Computed values

Mn diffusion along the Σ13 (431)[-111] symmetric tilt grain boundary in fcc Cu
functional: PBEsol
remark: the same calculation in r2SCAN missed its lab check; may depend on the cell's width
manganese interstitial or interstitialcy migration barrier in the [-111] direction: 1.75 eV
manganese interstitial or interstitialcy migration barrier in the [2-57] direction: 1.75 eV

Zn-doped Σ7 (321)[-111] symmetric tilt grain boundary of fcc Ir, substitutional at Ir site, 1.21 solute atoms/nm²
functional: PBEsol with spin–orbit coupling + Landauer transport
remark: the same calculation in r2SCAN missed its lab check on pure metals' clean boundaries; may not be converged
added area-specific resistance vs. the undoped boundary: 0.016 fΩ m²
resistance–area product (RA): 0.759 fΩ m²
R̄: 59.2 %
G/A (Landauer): 0.7802 ×10¹⁵ S/m²

4-layer GaS in the AbbA-BaaB-AbbA-BaaB stacking order, sites labeled bottom to top, uppercase for anions and lowercase for cations
functional: LDA
remark: not checked against measurements
⟨φ⟩_2 − ⟨φ⟩_1 (layer averages of the electrostatic potential at the atoms, numbered from the lowest layer): 6.2 mV
⟨φ⟩_3 − ⟨φ⟩_2 (layer averages of the electrostatic potential at the atoms, numbered from the lowest layer): 0.0 mV
⟨φ⟩_4 − ⟨φ⟩_3 (layer averages of the electrostatic potential at the atoms, numbered from the lowest layer): -6.2 mV

a free-standing (100) film of 8 cation layers cut from rock salt (Fm-3m) ZnO, 2×2 cell, with 4 H2O taken up on each face per 36 Å² cell
functional: one-shot HSE06 on r2SCAN+rVV10 orbitals and geometries
remark: not checked against measurements; sensitive to the arrangement of H; the k-mesh can miss a band edge
IP (average of both sides): 6.69 eV
E_ea averaged over the two sides: 3.74 eV
computed energy gap (counting any surface states): 2.95 eV

La-doped tetragonal (P42/nmc) ZrO2 with La on 6.25% of cation sites and compensating vacancies on 1.56% of O sites, epitaxially strained to the (111) plane of the polar phase at +2% biaxial strain, in its own lowest-energy orientation, single Zr30La2O63 SQS
functional: LDA
remark: the same calculation in r2SCAN+rVV10 missed its lab check; the tetragonal cell is distorted, and is tetragonal only on average
relative energy (polar Pca2_1 film = 0): -16.0 meV per formula unit

uncoated RuO2(110) substrate, ordered monolayer of the alcohol C12H26O (R-OH → RO* + H*, R = dodecyl, H* on a surface anion)
functional: optB88-vdW on rev-vdW-DF2 geometries
remark: not checked against measurements; r2SCAN+rVV10's magnetism here may be an artefact; a small difference, which magnifies errors; at one density or more, protons moved, so the layer isn't quite the equation's product; at one density or more, without spin, though the layer may be magnetic
incremental reaction energy per added molecule (3.40 → 5.10 nm⁻², negative if exothermic): -2.3 eV

B3 AlP, magnesium interstitial (Mg(i)), +2 charge state, excluding phonon scattering by free carriers
functional: r2SCAN + T-matrix and Boltzmann transport
remark: this method missed its lab check on dopants that give free carriers; the defect's scattering is probably a little low
threshold defect concentration (10% decrease in lattice thermal conductivity κ_lat, 300 K): 1.1e+19 cm⁻³
threshold defect concentration (50% decrease in lattice thermal conductivity κ_lat, 300 K): 1.8e+20 cm⁻³

the reactant complex of the gas-phase abstraction Ru(cymene)(tmm) + F → Ru(cyclo[C(C(CH3)2)CHCHC(CH3)CHCH])(tmm) + HF, doublet; cymene: p-cymene, tmm: trimethylenemethane
functional: ωB97X-D3(BJ)
relative entropy at 298 K and 1 bar (vs. separated reactants): -113.1 J/(mol K)
d(Ru–F) of the additional bond between the reactants: 2.03 Å
Mayer bond order of the extra ruthenium–fluorine bond connecting the two reactant fragments: 0.53
Hirshfeld charge of the first reactant fragment: 0.40 e
fragment spin population of reactant 1: 0.94

wurtzite CdSe (space group #186), potassium interstitial (K(i))
functional: r2SCAN+rVV10
potassium Bader net charge at a total defect charge of +1: 0.72 e

baddeleyite-type HfO2, indium–tin defect pair (In(Hf)–Sn(Hf)), charge 0, spin 1/2, about C1 symmetry, nucleus: O with 3 Hf at 2.04 to 2.19 Å, 2.68 Å from the atom with the most spin
functional: DD-PBE0 on HSE06 geometries
remark: a lower, rearranged state exists; the sign means little, as η is near 1
¹⁷O quadrupolar coupling constant C_Q: -1.61 MHz

reaction of SnCl4 with CH3CH2OH to form Sn(CH3CH2O)Cl3 and HCl in the gas phase
functional: ωB97X-D3(BJ)
activation entropy at 298 K and 1 bar relative to the separated reactants on the singlet surface: -161.0 J/(mol K)
zero-point vibrational energy contribution to the enthalpy of activation from separated reactants along the singlet path: -8.5 kJ/mol

substitutional Zr on the Ta site in amorphous TaC, average over sites
functional: PBEsol on r2SCAN geometries
remark: not checked against measurements; a learned potential made the glass
substitution energy relative to bulk Zr and bulk Ta: -0.63 eV

SiH2Cl2 adsorbed on the Si-terminated TaSi2(10-12) surface precovered with 11.8 Si atoms/nm², surface cell area 1.53 nm²
functional: r2SCAN+rVV10//rev-vdW-DF2
remark: the same calculation in rev-vdW-DF2 missed its lab check on clean surfaces; an adsorbed state may be short-lived; it binds differently on the clean surface
change in E_ads with respect to the pristine surface (positive = less strongly bound): 0.43 eV

hydrogenated amorphous silicon, with 10% H (modelled as H12Si108), reaction Si-H + NH3 → Si-NH2 + H2 of one molecule with one Si-H bond, mean over 3 typical bonds
functional: rev-vdW-DF2 on r2SCAN+rVV10 geometries
remark: barely checked against measurements; a learned potential made the glass; probably about 0.2 eV too low, to judge by coupled cluster on molecules; counts from a state in which the molecule or bond has already parted; at some sites the molecule is no longer intact at the start; at some sites it includes the molecule's move from another atom, where it may react more easily
reaction barrier measured from the molecule's most stable state beside the bond: 0.75 eV

amorphous oxide of Ga and Zn in the atomic ratio 1:2, Ga atom (bonded to 4 O; 3.62 Å from the defect) at interstitial H (charge -1; as a hydroxyl; nearest metals Zn at 2.4 Å, Zn at 2.5 Å, Ga at 2.6 Å, Zn at 2.7 Å and Ga at 3.2 Å)
functional: HSE06 on r2SCAN geometries
remark: such values missed their lab check; a learned potential made the glass; the structure isn't a minimum in HSE06; metals trap two of the electrons, and in HSE06 such forms are almost never as stable as charge +1; includes a lasting rearrangement of the glass
⁷¹Ga NMR quadrupolar coupling parameter C_Q: -6.3 MHz

gas-phase ligand-exchange reaction MoO2F2 + SiH2I2 → MoO2FI + SiH2FI
functional: transition-state theory with Eckart tunneling on PBE0-D3(BJ)//ωB97X-D3(BJ)
remark: not checked against measurements
log10 of the high-pressure-limit rate constant (cm³ molecule⁻¹ s⁻¹) at 100 °C: -20.9
log10 of the high-pressure-limit rate constant (cm³ molecule⁻¹ s⁻¹) at 200 °C: -19.7
log10 of the high-pressure-limit rate constant (cm³ molecule⁻¹ s⁻¹) at 300 °C: -18.9
log10 of the high-pressure-limit rate constant (cm³ molecule⁻¹ s⁻¹) at 400 °C: -18.3